First-principles data

Compound; System; Theory; Remark; Result
free-standing (001) slab of polar orthorhombic (Pca21) HfO2 with 12 cation layers; polar c axis, F⁻ adsorption on the positive face and F-for-O substitution on the negative face, 1 of each per 26 Å² surface cell; one-shot HSE06 on r²SCAN+rVV10 orbitals and geometries; "not checked against measurements; the k-mesh can miss a band edge"; "bulk-based EA of the positively polarized surface 1.49 eV; electron affinity from the bulk CBM at the negative polar surface 1.86 eV"
isolated slab with 7 metal-atom layers built from bulk P21/c Hf0.5Zr0.5O2 in the (100) orientation; alternating Hf/Zr atomic layers, clean surfaces; r²SCAN+rVV10; "not checked against measurements; the k-mesh can miss a band edge"; "χ (from bulk CBM, face with higher E_vac) 3.56 eV; EA (bulk band edge, lower-vacuum-level surface) 3.33 eV"
free-standing (101) slab of tetragonal (P42/nmc) ZrO2 with 5 cation layers; indexed with a = 3.6 Å, b = 3.6 Å, c = 5.2 Å, clean slab biaxially strained by +3%; r²SCAN+rVV10; "not checked against measurements; it may have no barrier to the lower form; only metastable; the k-mesh can miss a band edge"; bulk-referenced electron affinity (average of the two surfaces) 2.83 eV
freestanding anatase-phase (I41/amd) TiO2 nanosheet with (001) faces and 6 cation layers; 2×2 cell, with 1 × (3 O replaced by 2 N) on each face per 57 Å² cell; one-shot HSE06 on r²SCAN+rVV10 orbitals and geometries; "not checked against measurements; one-shot gaps come out too wide in this compound; the k-mesh can miss a band edge"; "electron affinity averaged over both surfaces 3.80 eV; calculated energy gap (counting any surface states) 3.39 eV"
(100) slab in vacuum with 6 cation layers cleaved from bulk θ-Al2O3 (space group C2/m); indexed on a 11.8 × 2.9 × 5.6 Å cell, 2×1 cell, with 2 × (O replaced by 2 F) on each face per 33 Å² cell; r²SCAN+rVV10; "not checked against measurements; the k-mesh can miss a band edge"; bulk-referenced electron affinity (average of the two surfaces) 3.34 eV
freestanding (10-10)-oriented film of wurtzite ZnO (P63mc, 6 cation layers thick); cell: 2×1, cell area: 34 Å², NH3 uptake: 2 per face per cell; one-shot HSE06 on r²SCAN+rVV10 orbitals and geometries; "not checked against measurements; sensitive to the arrangement of H; the k-mesh can miss a band edge"; bulk-referenced electron affinity (average of the two surfaces) 3.01 eV